Calculated properties

DFT-HSE06 predicts that Ge3S2Se in P2/m, #10 (remark: doubtful: the step to a band edge, which was taken from another method's bands, may not hold here) has a calculated band gap E_g of 0.00 eV.